Simulation summary

Compound & Space group & Theory & Remark & Formation energy [eV per atom] \\
\hline
triclinic KAgMgSeS & P$\bar{1}$, no. 2 & DFT-r2SCAN & - & -1.12 \\
tetragonal ScZnAg$_2$ & P4mm, no. 99 & DFT-HSE06 & - & -0.18 \\
tetragonal Li$_2$MgPbSe$_4$ & I$\bar{4}$, no. 82 & SevenNet-l3i5 (machine-learned potential) & - & -0.82 \\
hexagonal AgHfZn$_4$ & P6/mmm, no. 191 & DFT-HSE06 & doubtful: it includes the strain energy of another functional's geometry & -0.12 \\
orthorhombic AgGaSSe & I2$_1$2$_1$2$_1$, no. 24 & DFT (LDA) & - & -0.48 \\
trigonal K$_3$LuBi$_2$O$_8$ & P$\bar{3}$m1, no. 164 & DFT-PBEsol & - & -1.55 \\
monoclinic Hf$_2$ZrTiS$_4$Se$_4$ & C2/m, no. 12 & r²SCAN+rVV10 & doubtful: it includes the strain energy of another functional's geometry & -1.64 \\
HfPtSi & F-43m & DFT (LDA) & - & -1.04 \\
YHf2 & R-3m & optPBE-vdW & - & 0.12 \\
tetragonal NiCu$_3$ & P4/mmm, no. 123 & AM05 & - & 0.02 \\
tetragonal Al$_4$NAs$_2$Sb & I$\bar{4}$, no. 82 & DFT-r2SCAN & - & -0.56 \\
orthorhombic Nb$_3$Cr & Immm, no. 71 & DFT-HSE06 & - & 0.30 \\
orthorhombic Hg$_4$ZnSe$_2$Te$_3$ & Imm2, no. 44 & PBEsol+D3(BJ) & doubtful: it includes the strain energy of another functional's geometry & -0.13 \\
monoclinic Sn$_2$Hg$_2$STe$_2$Se & Pm, no. 6 & DFT-HSE06 & doubtful: it includes the strain energy of another functional's geometry & -0.18 \\
cubic TiZr$_3$ & Pm$\bar{3}$m, no. 221 & DFT-HSE06 & doubtful: it includes the strain energy of another functional's geometry & 0.15 \\
tetragonal LaGa$_3$Al & I4mm, no. 107 & DFT-HSE06 & doubtful: it includes the strain energy of another functional's geometry & -0.52 \\
orthorhombic Nb$_6$Cu$_3$Ag & Amm2, no. 38 & r²SCAN+D3(BJ)-ATM & - & 0.08 \\
tetragonal Cu$_{2}$ScLa & P4/mmm, No. 123 & BEEF-vdW & - & -0.21 \\
TiPb & Cmcm & PET-MAD-S 1.6 (machine-learned potential) & - & 0.05 \\
rhombohedral MoZrSnSe$_6$ & R3, no. 146 & r²SCAN+rVV10 & - & -0.74 \\
orthorhombic TaAgAl & Imma, no. 74 & MACE-MPA-0 (machine-learned potential) & - & 0.03 \\
rhombohedral Sc$_2$AgC & R$\bar{3}$m, no. 166 & MACE-MPA-0 (machine-learned potential) & - & -0.43 \\
rhombohedral Cd$_5$PbSSe$_5$ & R3, no. 146 & r²SCAN+SOC & doubtful: it includes the strain energy of another functional's geometry & -0.67 \\
B6AsN5 & P31m & DFT-PBEsol & - & -0.72 \\